DFT results

When As1 Te2 Zr2 (R-3m) is calculated with r²SCAN+rVV10, the magnetic moment is 0.00 μB per atom.